Computed values

We ran r2SCAN+rVV10 on Ba3Sn4Bi in I4/mcm, tetragonal and found that its modulus of rigidity (G) is 19 GPa and its elastic modulus is 47 GPa.
We ran r2SCAN on the NiRhB(100) surface in Pnma, orthorhombic (spin-restricted) and found that its surface energy per unit area is 2.4 J m-2.